Simulation summary

| compound | symmetry | case | functional | remark | result |
|---|---|---|---|---|---|
| wurtzite AlN with La on 16.7% of the cation sites | - | (0001) film at -2% biaxial strain, one quasi-random Al40La8N48 cell, uniform polarization reversal through the layered hexagonal structure | r²SCAN+rVV10 | - | transition-state volume per cation 24.29 Å3; transition-state c/a ratio 1.744; calculated VBM–CBM gap (at the transition state) 2.0 eV |
| propene adsorbed on bare Cu(111) | - | coverage 1.14 per nm², intact | vdW-DF2 | the same calculation in r2SCAN+rVV10 missed its lab check | adsorption energy (negative if bound) -0.30 eV |
| Li–Tl pair (neutral atoms, isolated) | - | lowest electronic state found | scalar-relativistic r²SCAN | - | HOMO eigenvalue at an interatomic distance of 0.9 Å -4.72 eV; HOMO eigenvalue at an interatomic distance of 1 Å -4.46 eV; HOMO eigenvalue at an interatomic distance of 1.1 Å -4.28 eV; HOMO eigenvalue at an interatomic distance of 1.2 Å -4.14 eV; HOMO eigenvalue at an interatomic distance of 1.3 Å -4.01 eV; HOMO eigenvalue at an interatomic distance of 1.4 Å -3.89 eV |
| Ir(111) surface with a 1/4 ML (2×2) oxygen overlayer in fcc hollow sites | - | Zr atom (bonded to 3 N and 5 C, and to O of the surface) of intact adsorbed ZrCp(NMe2)3, coverage 0.98 per nm² | r²SCAN ΔSCF on r²SCAN+rVV10 geometries | its lab check passed, but had no case like this; its calibration, in a metal, may not carry over; less sure for a transition metal in a compound | BE(Zr 3d5/2) relative to the Fermi edge with single-line experimental calibration 180.42 eV |
| indium zinc oxide (amorphous, 1 In per 1 Zn) | - | O atom (neighbours Zn at 1.97 Å (which has 3 O), In at 2.08 Å (5 O), In at 2.11 Å (5 O), Zn at 2.30 Å (5 O); 2.43 Å from the defect) at an O vacancy holding one H (charge +1; as H on metal; the missing O was bonded to 1 In and 3 Zn; nearest metals Zn at 1.9 Å, Zn at 2.0 Å, Zn at 2.1 Å, Zn at 2.7 Å and In at 3.0 Å) | LAK on r²SCAN geometries | such values missed their lab check; a learned potential made the glass; includes a lasting rearrangement of the glass | C_Q (e²qQ/h) of ¹⁷O 2.13 MHz; asymmetry η_Q of the quadrupole coupling tensor 0.62 |
| Zr solute at the Σ9(114)[1-10] STGB in bcc Mo | - | most stable site, one solute atom per 0.84 nm² | r²SCAN | - | shortest Zr–Mo interatomic distance involving the solute 2.80 Å; Bader partial charge of the Zr impurity atom 1.45 e; m_Hirshfeld of the Zr solute 0.00 Bohr magnetons; site volume of the Zr solute from Voronoi tessellation 20.2 Å3 |
| a-InGaZnO₄ (cooling rate 3 K/ps) | - | O atom (bonded to 1 In, 1 Ga and 1 Zn; 3.04 Å from the defect) at an O vacancy holding one H (charge +1; as H on metal; the missing O was bonded to 1 In, 1 Ga and 2 Zn; nearest metals Ga at 1.9 Å, Zn at 2.1 Å, Zn at 2.5 Å, In at 2.6 Å and Ga at 3.5 Å) | LAK on r²SCAN geometries | such values missed their lab check; a learned potential made the glass | C_Q (e²qQ/h) of ¹⁷O 5.22 MHz |
| gas-phase silylation ScCp2Cl + SiH4 → Sc(SiH3)Cp2 + HCl | - | - | ωB97X-D3(BJ) | - | distance between the Sc and Cl atoms of the reacting bond in the first reactant 2.37 Å; Mayer bond order of the reacting Sc-Cl bond in the first reactant 1.00; Hirshfeld charge of Sc in the first reactant 0.44 e; internuclear distance of the reacting H–Si bond in the second reactant 1.48 Å; second-reactant Mayer bond order for the H–Si bond that undergoes reaction 0.96 |
| aqueous conversion of [Cr(HO2)(OH)(H2O)4]⁺ (octahedral, quartet, ligand bound by 1 O, protonated at O) to [Cr(O2)(H2O)4]⁺ (octahedral, quartet, ligand bound by 2 O) | - | balanced by liquid water; ligand, in any protonation state: peroxide | PBE0-D3(BJ)/SMD//B3LYP-D4 with no outer waters | not checked against measurements | standard ΔG at 25 °C 3.5 kJ mol⁻¹ |
| cleavage of the Ge–O bond by HBr in water for the Ge(OH)₃-OSiH₃ cluster model of oxidized SiGe | - | 3 further explicit waters, etchant at 1 mol/L, its parts already together, associative path | ωB97M-V/C-PCM//B3LYP-D4 | this method missed its lab check | free energy of activation ΔG_act (25 °C, max. rise from reactants or any prior minimum) 39.0 kJ mol⁻¹; log₁₀(k_TST/s⁻¹) per bond (25 °C, [preassociated etchant] = 1 M) 6.0 |
| zircon-type HfSiO₄ | - | point defect V_Hf, charge -1, spin 1/2, about C1 symmetry, nucleus: Si with 4 O at 1.58 to 1.66 Å, 3.24 Å from the atom with the most spin | HSE | this charge is never the stable one | net spin within the atom's Voronoi cell -0.001 electrons |
| uncovered (0001) face of ruthenium | - | F atom (bonded to 3 Ru of the surface; one of 2 alike) of the adsorbed product of the step WF5* → WF4* + F* (earlier: WF6 dissociates at its bond to F), coverage 0.99 per nm² | r²SCAN on r²SCAN+rVV10 geometries | the product may have lower forms | net Bader charge of the fluorine atom in the ground state -0.65 e; Q_Bader of F (final state, incl. core-hole charge) -0.05 e; core-hole-induced increase in the adsorbate's Bader electron count (overestimates CT) 0.46 |
| clean (110) facet of W | - | reaction [C2H5O]* + Hf(NEtMe)4 → NEtMe* + [C2H5O]Hf(NEtMe)3 (Hf(NEtMe)4 = tetrakis(ethylmethylamido)hafnium) at a full inhibitor layer of ethanol (bound by EtOH → C2H5O* + ½ H2; 6.7 per nm²), 1.48 nm² cell, gas at 10 Pa | transition-state theory on r²SCAN+rVV10 | not checked against measurements; a structure isn't fully relaxed; an inhibitor lifts off the surface, over an unknown barrier; from a constrained structure, not a true saddle; the final products' energy is unknown; with estimated vibrations | log10(net TOF / s⁻¹) at 150 °C, without competing reactions -54.5; log10(net TOF / s⁻¹) at 250 °C, without competing reactions -45.5; log10(net TOF / s⁻¹) at 350 °C, without competing reactions -39.3 |
| gas-phase dissociative ionization e⁻ + GaMe(iBu) → GaMe + iBu⁺ (rearranged) + 2 e⁻ | - | - | ωB97M-V//ωB97X-D3(BJ) | not checked against measurements | thermochemical threshold at 0 K 7.59 eV |
| dissociation step *CH₂C → *CH₂ + *C on the Si-terminated (10-12) facet of NbSi₂ | - | - | rev-vdW-DF2 | this method missed its lab check | intrinsic activation energy of the surface step, from the adsorbed reactant 1.19 eV |
| diamond cubic Si | Fd-3m | Mn on Si's site, charge 0, spin 3/2, about C3v symmetry, nucleus: Si with 4 Si at 2.35 to 2.37 Å, 3.84 Å from the atom with the most spin, mean of 6 alike | r²SCAN on HSE06 geometries | may be spin-contaminated; the isotropic part lacks core polarization | A_iso(²⁹Si) -3.44 MHz; b(²⁹Si) (A∥ = a + 2b) 0.28 MHz |
| surface-hydroxylated m-HfO₂(-111) (2.3 OH_t and 2.3 OH_br per nm²) | - | N atom (bonded to 2 C and Hf, and to Hf of the surface; one of 2 alike) of intact adsorbed Hf(NEtMe)4, coverage 0.76 per nm² | HSE06 ΔSCF on r²SCAN+rVV10 geometries | its lab check passed, but had no case like this | N 1s BE (vs. E_vac of the adsorbate-free surface, one-point calibration to experiment) 402.69 eV |
| 4H-SiC | No. 186 | point defect Nᵢ, net spin 1 μB at charge 0 and 0 μB at charge -1, in a metastable form at charge 0 | HISS + one-dimensional multiphonon theory with HSE06 coupling | one vibration describes it poorly; such values missed their lab check badly, and real capture can be far faster | direct NMP electron capture cross section, 300 K, charge state 0 2e-14 cm² |
| product-side complex on the gas-phase silylation pathway from HfF₄ + SiH₄ to Hf(SiH₃)F₃ + HF | - | singlet | ωB97X-D3(BJ) | - | S − S(separated reactants) at 298 K and 1 bar -109.7 J/(mol K); Hirshfeld partial charge summed over the first reactant's atoms -0.09 e |
| He–Ne pair (neutral atoms, isolated) | - | lowest electronic state found, the interaction energy over the bare nuclei's repulsion | scalar-relativistic r²SCAN | this method missed its lab check on noble gases' repulsion below 80 eV | V(r)/[Z₁Z₂e²/(4πε₀r)] at a separation of 1.2 Å 0.0188; V(r)/[Z₁Z₂e²/(4πε₀r)] at a separation of 1.3 Å 0.0133; V(r)/[Z₁Z₂e²/(4πε₀r)] at a separation of 1.4 Å 0.00931; V(r)/[Z₁Z₂e²/(4πε₀r)] at a separation of 1.5 Å 0.00647; V(r)/[Z₁Z₂e²/(4πε₀r)] at a separation of 1.6 Å 0.00445; V(r)/[Z₁Z₂e²/(4πε₀r)] at a separation of 1.8 Å 0.00206 |
| amorphous SiO₂ surface with an OH density of 4.1 nm⁻² | - | etch step (*O)2SiF2 + HF(g) → (*O)SiF3 + *OH (HF breaking the Si-O back bond, with a neighbouring group of the surface as the proton's relay; once the site has reacted with 1 HF), at a site where one Si atom starts bonded to F at 1.57, F at 1.58, O at 1.59, O at 1.61 Å, 1.45 nm² cell | ωB97M-V//r²SCAN+rVV10 with a CCSD(T) cluster correction | r2SCAN+rVV10 missed its lab check on barriers; a lower path may exist; one patch of a glass that a learned potential made; one site of one small amorphous model; the surface is metastable, as it has a lower form | intrinsic activation energy (relative to the adsorbed reactant) 2.21 eV; apparent activation barrier relative to the separated reactants 1.63 eV; E_a,rev 2.00 eV |
| initially clean monoclinic ZrO₂(-111) with 6.8 O per nm² each replaced by 2 F | - | reaction O(surface) + 2 HF(g) → 2 F(surface) + H2O(g), 1.33 nm² cell | HSE06//r²SCAN+rVV10 | not checked against measurements | integral reaction energy at this coverage, averaged from zero coverage -1.63 eV; avg. reaction energy, initial coverage 5.3 nm⁻², final coverage as stated -1.07 eV |
| free-standing h-BN monolayer with one six-membered ring removed, plus one Au adatom | - | where it lands, in a periodic sheet of 66 atoms | r²SCAN+rVV10 | - | highest occupied molecular orbital (HOMO) energy with respect to the vacuum on the atom's side of the sheet -3.87 eV; lowest unoccupied eigenvalue aligned to the electrostatic vacuum potential on the atom's side -3.08 eV |
| the aqueous cleavage of the Si-Si bond of SiHF2-SiH3 (a cluster model of silicon) by HF | - | 3 further explicit waters, etchant at 1 mol/L, associative path | ωB97M-V/SMD//B3LYP-D4 | this method missed its lab check | free energy of activation ΔG_act (25 °C, max. rise from reactants or any prior minimum) 76.3 kJ mol⁻¹; log10 of the Eyring rate constant per bond (s⁻¹) at 25 °C and 1 M etchant -0.6; base-10 logarithm of the second-order rate constant per bond in L/(mol·s) from the Eyring equation at 25 °C and infinite dilution -0.6 |